Computed values

Q: What does HSE06 with spin–orbit coupling give for electron carriers in calcium oxide (CaO)?
A: The thermopower S with 1e+18 carriers/cm³ at 300 K is -526 μV K⁻¹, the thermopower S with 1e+19 carriers/cm³ at 300 K is -329 μV K⁻¹, the thermopower S with 1e+20 carriers/cm³ at 300 K is -148 μV K⁻¹ and the thermopower S with 1e+21 carriers/cm³ at 300 K is -39 μV K⁻¹.